DFT results

Hf1 Ru3 Sc2 [P4/mmm] / r²SCAN (remark: doubtful) / resistivity from phonons at 300 K (in the basal plane): 5.589 μΩ cm / electron-phonon coupling constant λ: 0.222